DFT results

| crystal | system | functional | remark | transition level above valence band of Si0.75Ge0.25 (+1/0) [eV] | transition level above valence band of Si0.75Ge0.25 (0/-1) [eV] |
|---|---|---|---|---|---|
| a Si vacancy with added H near the interface of SiO2 on Si0.75Ge0.25(001) strained to Si | 0.9 Å into the Si0.75Ge0.25 from interface 1 | HISS | one site in one model; the passivant doesn't stay bonded at the defect; the defect moves or rebonds away from this site; includes a wider rearrangement of the stack; the same calculation in HSE06 missed its lab check | 0.04 | 0.95 |